SnGeSi2O8 (P1, #1); BLYP; electron effective mass 0.67 m_0